Formula & Symmetry & System & Method & Remark & Result \\
\hline
niobium monoarsenide & I4$_1$md & +2.4% biaxial strain in the (100) plane, other dimensions held & SOGGA11 & - & strain energy per atom 18.52 meV/atom; average in-plane stress (tensile positive) 7.442 GPa \\
KSnFI$_2$ & P2$_1$/m & +3% biaxial strain in the (001) plane, other dimensions held & rVV10 & - & strain energy per atom 6.870 meV/atom; average in-plane stress (tensile positive) 1.034 GPa \\
Ni$_2$AuGa & P4/mmm & +1.2% biaxial strain in the (001) plane & PET-OMat-S (machine-learned potential) & - & strain energy per atom 2.046 meV/atom; average in-plane stress (tensile positive) 2.036 GPa \\
CdHgZn$_2$Se$_4$ & P$\bar{4}$2m & +4.5% shear strain between [110] and [001] & MACE-MPA-0 (machine-learned potential) & - & strain energy per atom 4.259 meV/atom; shear stress τ 1.128 GPa \\
ordered In$_{0.5}$Al$_{0.5}$Sb & R3m & +1.6% uniaxial strain along [11-20] & PBEsol & - & strain energy per atom 1.625 meV/atom; uniaxial stress (tension positive) 1.016 GPa \\
aluminium arsenate & I$\bar{4}$ & +3% biaxial strain in the (001) plane & r²SCAN & - & strain energy per atom 2.330 meV/atom; average in-plane stress (tensile positive) 1.010 GPa \\
CaYIr4 & F-43m & +3% biaxial strain in the (001) plane & PET-OMat-S (machine-learned potential) & - & strain energy per atom 22.70 meV/atom; average in-plane stress (tensile positive) 6.231 GPa \\
cubic perovskite BZO & - & +1.5% shear strain between [110] and [001] & SG4 & - & strain energy per atom 0.868 meV/atom; shear stress τ 1.274 GPa \\
BeZnS$_2$ & P3m1 & -3% uniaxial strain along [1-100] & r²SCAN & - & strain energy per atom 5.989 meV/atom; uniaxial stress (tension positive) -3.622 GPa \\
ZrTeS$_4$ & P2/m & +1.8% shear strain between [100] and [010] & rVV10 & - & strain energy per atom 0.245 meV/atom; shear stress τ 0.180 GPa \\
Sc$_2$PbSnO$_6$ & R3 & +3% biaxial strain in the (0001) plane, other dimensions held & r²SCAN & - & strain energy per atom 27.27 meV/atom; average in-plane stress (tensile positive) 10.48 GPa \\
Sb$_4$Se$_3$ & R$\bar{3}$m & -2% uniaxial strain along [1-100] & HSE06+D3(BJ) & - & strain energy per atom 2.112 meV/atom; uniaxial stress (tension positive) -1.262 GPa \\
CdHg$_2$Zn$_2$Se$_5$ & R3m & +1.2% biaxial strain in the (0001) plane & Stillinger-Weber (force field) & - & strain energy per atom 2.541 meV/atom; average in-plane stress (tensile positive) 1.320 GPa \\
SnSi$_5$C$_6$ & P3m1 & -2.4% biaxial strain in the (0001) plane, other dimensions held & PET-OMat-S+D3(BJ) (machine-learned potential) & - & strain energy per atom 21.86 meV/atom; average in-plane stress (tensile positive) -13.74 GPa \\
PtN$_2$O$_2$ & R$\bar{3}$m & +3% biaxial strain in the (0001) plane & BEEF-vdW & - & strain energy per atom 16.14 meV/atom; average in-plane stress (tensile positive) 5.732 GPa \\
MnCo$_3$Ga$_4$ & P4/mmm & +2% uniaxial strain along [001] & PET-OMat-S (machine-learned potential) & doubtful: it relaxed to a cell whose proportions differ from the given one's by over 8% & strain energy per atom 1.108 meV/atom; uniaxial stress (tension positive) 1.500 GPa \\
BaCaAg$_2$As$_2$ & P$\bar{3}$m1 & +2% biaxial strain in the (11-20) plane, other dimensions held & PET-MAD-S 1.6 (machine-learned potential) & - & strain energy per atom 7.117 meV/atom; average in-plane stress (tensile positive) 2.191 GPa \\
orthorhombic perovskite bismuth indate & Pna2$_1$ & +2.4% biaxial strain in the (001) plane, other dimensions held & PBEsol & - & strain energy per atom 13.28 meV/atom; average in-plane stress (tensile positive) 5.977 GPa \\
RuGe$_2$ & C2/m & +1% uniaxial strain along [100], other dimensions held & PET-MAD-S 1.6 (machine-learned potential) & - & strain energy per atom 1.384 meV/atom; uniaxial stress (tension positive) 2.833 GPa \\
La$_2$GaAl$_2$Ge & P$\bar{6}$m2 & -0.5% biaxial strain in the (0001) plane & SevenNet-0 (machine-learned potential) & - & strain energy per atom 0.435 meV/atom; average in-plane stress (tensile positive) -0.569 GPa \\
AgBS$_2$ & I$\bar{4}$2d & -3% biaxial strain in the (001) plane, other dimensions held & PET-OMat-S+D3(BJ) (machine-learned potential) & - & strain energy per atom 22.96 meV/atom; average in-plane stress (tensile positive) -8.391 GPa \\
Si$_2$CN$_4$ & Aea2 & +2.4% uniaxial strain along [100] & GFN1-xTB (tight binding) & - & strain energy per atom 3.097 meV/atom; uniaxial stress (tension positive) 2.925 GPa \\
FeSi-type RuSi & P213 & -3% biaxial strain in the (111) plane & PBEsol & - & strain energy per atom 36.29 meV/atom; average in-plane stress (tensile positive) -15.43 GPa \\
Ba$_4$BiAsO$_8$ & Cmmm & -0.75% uniaxial strain along [100] & PBEsol & - & strain energy per atom 0.361 meV/atom; uniaxial stress (tension positive) -0.942 GPa \\
InAl3As4 & P-43m & -0.8% uniaxial strain along [001] & r²SCAN & - & strain energy per atom 0.350 meV/atom; uniaxial stress (tension positive) -0.570 GPa \\
Ba$_3$Sb$_2$O$_8$ & R$\bar{3}$m & -2.4% biaxial strain in the (0001) plane & PET-OMat-S (machine-learned potential) & - & strain energy per atom 6.300 meV/atom; average in-plane stress (tensile positive) -2.401 GPa \\
TiAl3-type VPt$_3$ & - & +3% biaxial strain in the (100) plane & MEAM (force field) & - & strain energy per atom 28.52 meV/atom; average in-plane stress (tensile positive) 11.61 GPa \\
CoIr$_3$Sb$_4$Te$_4$ & R3 & -2.4% biaxial strain in the (0001) plane & PET-OMat-S (machine-learned potential) & - & strain energy per atom 19.55 meV/atom; average in-plane stress (tensile positive) -6.008 GPa \\
GaIn$_4$P$_2$As$_3$ & Imm2 & +3% biaxial strain in the (001) plane & SevenNet-l3i5+D3(BJ) (machine-learned potential) & - & strain energy per atom 12.33 meV/atom; average in-plane stress (tensile positive) 2.429 GPa \\
HgZnSn2Sb4 & I-4 & +3% shear strain between [110] and [001] & PBEsol & - & strain energy per atom 2.274 meV/atom; shear stress τ 0.788 GPa \\
Cs$_2$MgH$_4$ & I4/mmm & -1.6% uniaxial strain along [100] & SevenNet-l3i5+D3(BJ) (machine-learned potential) & - & strain energy per atom 0.596 meV/atom; uniaxial stress (tension positive) -0.618 GPa \\
CuCNS & P6$_3$mc & +5.4% shear strain between [0001] and [1-100] & PET-OMAD-S (machine-learned potential) & - & strain energy per atom 1.265 meV/atom; shear stress τ 0.451 GPa \\